DFT results

Formula, Space group, Functional, Result
Cu2NaRbO4, "P-1, triclinic", r²SCAN+rVV10, mass density 4.26 g/cc; decomposition energy (negative if stable) 38 meV atom⁻¹; cohesive energy per atom 3.84 eV/atom
NiNaF3, "Cmcm, orthorhombic", r²SCAN+U, mass density 4.18 g/cc; decomposition energy (negative if stable) 14 meV atom⁻¹